Computed values

Ag at the Σ7 (321)[-111] symmetric tilt grain boundary in fcc Rh, 1.23 solute atoms per nm² by DFT (PBEsol) (remark: the same calculation in r2SCAN missed its lab check) => strongest-binding-site segregation energy, relative to the most stable site in bulk Rh (negative if bound) -0.30 eV